HfZrSn2Se4Te4 in C2/m; DFT (LDA) (remark: doubtful: it includes the strain energy of another functional's geometry); energy of mixing from HfSnSe2Te2 and ZrSnSe2Te2 in the P-3m1 structure: 0.041 meV/atom